When an N atom (in C2H8NSi; bonded to 2 C and Si) of reacted SiH3(NMe2) (split into C2H8FNSi (with F from the slab, with no bond to the surface) and H (on Si)) on (2×1)-reconstructed Si(100) surface with each dimer atom capped by one F (coverage = 0.85/nm2) is calculated with PBEsol ΔSCF on r2SCAN+rVV10 geometries (remark: not checked against measurements; other products may be lower), the core-level N 1s binding-energy shift (relative to N bonded to 2 C and Si in gaseous SiH3(NMe2)) is -0.02 eV.

When an N atom (bonded to 6 Ti at 2.09 to 2.24 Å; 2.9 Å from the defect's centre; 4.4 Å into the electrode from the electrode's other outer plane) at O on N's site (4.4 Å into the electrode from the electrode's outer plane) in a stack of m-phase HfO₂(010) film between TiN(001) contacts with 7.5 added oxygen atoms per square nanometer is calculated with PBEsol ΔSCF on r2SCAN geometries (remark: atoms' shifts narrowly missed their lab check; one small model of the interface), the E_B(N 1s, with defect) − E_B(N 1s, same atom without defect) is -0.11 eV, the initial-state N 1s binding energy shift relative to the same atom in the defect-free structure is -0.10 eV and the final-state term of ΔE_B(N 1s) relative to the same atom in the defect-free model is -0.01 eV.

We ran PBEsol ΔSCF on r2SCAN+rVV10 geometries on an N atom (bonded to 3 C, and to W of the surface) of intact adsorbed NEt3 on adsorbate-free W(110) (coverage = 0.88/nm2) (remark: not checked against measurements) and found that its core-level N 1s binding-energy shift (relative to N bonded to 3 C in gaseous NEt3, after adding the adsorbate-free surface's work function) is 0.74 eV.

When an N atom (in C12H33N4Zr; bonded to H, 2 C and Zr; donating an H bond to O) of reacted Zr(NEtMe)4 (turned into C12H33N4Zr (with H from the slab, on O)) on amorphous Al₂O₃ with a surface OH density of 7.2 nm⁻² (coverage = 0.45/nm2) is calculated with r2SCAN ΔSCF on r2SCAN+rVV10 geometries (remark: not checked against measurements; one small patch, and a learned potential made the glass; the surface is metastable, as it has a lower form; other products may be lower), the shift in nitrogen 1s binding energy from that of nitrogen bonded to 2 C and Zr in gaseous tetrakis(ethylmethylamino)zirconium is 1.99 eV, the initial-state part of the N 1s shift (relative to N bonded to 2 C and Zr in gaseous Zr(NEtMe)4) is 2.17 eV and the final-state (screening) part of the N 1s shift (relative to N bonded to 2 C and Zr in gaseous Zr(NEtMe)4) is -0.18 eV.

When an N atom (bonded to 3 Si at 1.73 to 1.77 Å; 3.2 Å from the defect's centre; 5.2 Å into the amorphous Si3N4 from the other interface) at a Si dangling bond (backed by three N) (charge -1; 5.4 Å into the amorphous Si3N4 from the interface) in a stack of SiO2 on Si3N4 (model 2) is calculated with HSE06 ΔSCF (remark: atoms' shifts narrowly missed their lab check; one small model of the interface; the defect has rebonded away from its first site), the E_B(N 1s, with defect) − E_B(N 1s, same atom without defect) is -0.22 eV.

When an N atom (bonded to 1 H at 1.04 Å, 1 N at 1.52 Å and 2 Si at 1.93 to 1.96 Å; 1.5 Å from the defect's centre; 2.2 Å into the amorphous Si3N4 from the interface at the Ga face (0001) of GaN) at an N dangling bond (backed by two Si and one Ga) (charge +1; 1.4 Å into the amorphous Si3N4 from the interface at the Ga face (0001) of GaN) in a stack of Si₃N₄/GaN (polar faces) is calculated with HSE06 ΔSCF (remark: atoms' shifts narrowly missed their lab check; one small model of the interface; includes this model's interface dipole), the N 1s CLS vs. the mean BE in the defect-free GaN interior is 3.80 eV.

We ran r2SCAN ΔSCF on r2SCAN+rVV10 geometries on an N atom (in C16H41HfN4; bonded to 2 C and Hf; N-C 1.46 Å, N-Hf 2.11 Å) of reacted Hf(NEt2)4 (turned into C16H41HfN4 (with H from the slab, on O)) on α-cristobalite SiO₂(101) slab with single (Q3) silanols at a coverage of 4.9 nm⁻² (coverage = 0.61/nm2) (remark: not checked against measurements; other products may be lower) and found that its N 1s core-level shift (CLS) vs. N bonded to 2 C and Hf in gas-phase TDEAH is -0.53 eV and its initial-state part of the N 1s shift (relative to N bonded to 2 C and Hf in gaseous Hf(NEt2)4) is -0.01 eV.

We ran r2SCAN ΔSCF on r2SCAN+rVV10 geometries on an N atom (bonded to 3 Si, and to Ta of the surface) of intact adsorbed trisilylamine on adsorbate-free cubic-phase TaN(100) with structural distortion (coverage = 0.65/nm2) (remark: not checked against measurements; the thin slab distorts; the surface is metastable, as it has a lower form; the slab is probably too thin, so it may be 0.4 eV off; at best metastable, as a reacted form is lower; a bond of the surface opens) and found that its XPS chemical shift of N 1s vs. N bonded to 3 Si in SiH₃(NSi₂H₆)(g) (adsorbate-free surface work function added) is -2.07 eV, its initial-state N 1s binding energy shift (vs. N bound to 3 Si in gaseous SiH₃(NSi₂H₆), work function of the adsorbate-free surface added) is 0.42 eV and its final-state (FS) term of the N 1s CLS (ref. N bound to 3 Si in SiH₃(NSi₂H₆) gas, adsorbate-free surface WF added) is -2.49 eV.

We ran PBEsol ΔSCF on r2SCAN geometries on a nitrogen vacancy defect complexed with zinc substituting for aluminum in AlN (charge +2, atom: N with 3 Al at 1.85 to 1.88 Å and 1 Zn at 1.93 Å, 1.9 Å from the defect) (remark: such values missed their lab check) and found that its binding-energy shift of the N 1s photoemission peak from its position in the defect-free material is 0.50 eV.

We ran r2SCAN ΔSCF on nitrogen substituting for oxygen complexed with hafnium substituting for aluminum in rhombohedral LaAlO₃ (space group R3̄c, No. 167) (charge +2, atom: N with 1 O at 1.55 Å, 1 Al at 1.91 Å, 1 Hf at 2.13 Å and 4 La at 2.48 to 3.31 Å, part of the defect) (remark: such values missed their lab check) and found that its N 1s XPS chemical shift vs. N on the O site (q = -1) is 3.74 eV, its initial-state component of the N 1s XPS chemical shift, referenced to nitrogen substituting for oxygen in the -1 charge state is 3.54 eV and its final-state contribution to the N 1s core-level shift relative to N on the O site in charge state -1 is 0.20 eV.

When interstitial nitrogen complexed with interstitial nitrogen in 4H-SiC (4H polytype, charge -2, on the C site with 4 Si at 1.88 to 1.90 Å, atom: N with 1 C at 1.44 Å and 3 Si at 1.81 to 1.85 Å, part of the defect) is calculated with HSE06 ΔSCF on r2SCAN geometries (remark: such values missed their lab check), the N 1s XPS chemical shift vs. N on the C site (q = +1) is -4.36 eV.

When an N atom (in C10H24N3W; bonded to 2 C and W, and to Ti of the surface) of the adsorbed product of the step W(NtBu)2(NMe2)2 → W(NtBu)2(NMe2)* + NMe2* on bare TiN(100) (coverage 0.86 per nm²) is calculated with r2SCAN ΔSCF on r2SCAN+rVV10 geometries (remark: not checked against measurements; the product may have lower forms), the core-level N 1s binding-energy shift (relative to N bonded to 2 C and W in gaseous W(NtBu)2(NMe2)2, after adding the adsorbate-free surface's work function) is -1.40 eV, the initial-state part of the N 1s shift (relative to N bonded to 2 C and W in gaseous W(NtBu)2(NMe2)2, after adding the adsorbate-free surface's work function) is 0.50 eV and the final-state (screening) part of the N 1s shift (relative to N bonded to 2 C and W in gaseous W(NtBu)2(NMe2)2, after adding the adsorbate-free surface's work function) is -1.90 eV.

We ran PBEsol ΔSCF on r2SCAN+rVV10 geometries on an N atom (in C6H18N3Zr; bonded to 2 C and Zr; accepting an H bond from O; one of 3 alike) of the adsorbed product of the step O-H* + Zr(NMe2)4 → O-Zr(NMe2)3* + HNMe2 on hydroxylated hexagonal La2O3(0001), with 10.0 OH per nm² (coverage 0.83 per nm²) (remark: not checked against measurements; one of several forms of this termination; the surface is metastable, as it has a lower form; the product may have lower forms; a little less sure, as it converged slowly) and found that its N 1s CLS (reference: N coordinated to 2 C and 1 Zr in a free Zr(NMe2)4 molecule) is -1.93 eV.

When an N atom (in C12H33HfN4, which has no bond to the surface; bonded to H, 2 C and Hf) of reacted Hf(NEtMe)4 (turned into C12H33HfN4 (with H from the slab, with no bond to the surface)) on Ru(0001)-(1×1)-H with H in all fcc hollows (coverage = 0.63/nm2) is calculated with RPBE ΔSCF on r2SCAN+rVV10 geometries (remark: not checked against measurements; other products may be lower; the hole is probably overscreened in this small cell), the core-level N 1s binding-energy shift (relative to N bonded to 2 C and Hf in gaseous Hf(NEtMe)4, after adding the adsorbate-free surface's work function) is 2.69 eV.

We ran PBEsol ΔSCF on r2SCAN+rVV10 geometries on an N atom (bonded to 2 C and Hf) of intact adsorbed HfCp(NMe2)3 on bare RuAl(110) (coverage 1.00 per nm²) (remark: not checked against measurements; partly dissociated, with a bond stretched by over 18%; at best metastable, as a reacted form is lower; the hole is probably overscreened in this small cell; a charge-transfer final state, so the main line may lie higher) and found that its core-level N 1s binding-energy shift (relative to N bonded to 2 C and Hf in gaseous HfCp(NMe2)3, a mean over 3 such atoms, after adding the adsorbate-free surface's work function) is -0.23 eV.

When an N atom (bonded to 2 C and Si) of intact adsorbed SiH(NMe2)3 on monoclinic HfO₂ (1̄11) surface after fluorination (18.3 × 10¹⁴ F atoms/cm²) (coverage = 0.76/nm2) is calculated with r2SCAN ΔSCF on r2SCAN+rVV10 geometries (remark: not checked against measurements; the surface is metastable, as it has a lower form; a bond of the surface opens), the N 1s XPS chemical shift vs. gas-phase SiH[N(CH3)2]3 (N bonded to 2 C and Si) is 2.96 eV, the N 1s BE shift (initial-state only, vs. N bound to 2 C and Si in (Me2N)3SiH gas) is 3.74 eV and the screening contribution to the N 1s binding-energy shift relative to N bonded to 2 C and Si in tris(dimethylamino)silane vapour is -0.78 eV.